non-crystalline SiO2 of normal mass density from a bond-switching simulation, reaction Si-O + H2O → Si-OH + H-O of one molecule with one Si-O bond, before the molecule arrives, at one 1.62 Å bond selected for its low-energy transition state, attacked Si coordinated to 4 O, leaving O to 2 Si at 122° to that bond | r²SCAN+rVV10 (remark: the glass is a bond-switching model) | net Bader charge of the silicon atom under attack 3.26 e | AIM charge on the departing oxygen atom -1.61 e
hydrogenated amorphous silicon carbonitride (SiCN:H) with 39% H (modelled as Si36N22C28H54), reaction Si-N + NH3 → Si-NH2 + H-N of one molecule with one Si-N bond, at one 1.72 Å bond picked as typical, with the attacked Si bonded to 3 N and 1 C, and the leaving N to 1 H and 2 Si at angles of 118° and 128° to the bond, at the transition state | r²SCAN+rVV10 (remark: the glass is a bond-switching model; other bonds change too; the highest of 2 saddles) | net Bader charge of the silicon atom under attack 3.02 e | AIM charge on the departing nitrogen atom -1.87 e | QTAIM charge of the molecule's N atom -1.48 e | Bader charge on the transferred H atom 0.52 e